First-principles data

| Compound | Symmetry | Method | Result |
|---|---|---|---|
| Hf2ZrO6 | P-3m1, trigonal | HSE06@PBE | computed band gap Eg 5.53 eV |
| CuAu-ordered GaP0.5As0.5 | - | GFN1-xTB (tight binding) | arithmetic mean of the Voigt and Reuss shear moduli 33.56 GPa; isotropic Young's modulus in the Voigt–Reuss–Hill (VRH) scheme 85.45 GPa; elastic stiffness coefficient c11 114.1 GPa; elastic stiffness coefficient c12 29.10 GPa; elastic stiffness coefficient c13 46.11 GPa; elastic stiffness coefficient c33 94.49 GPa |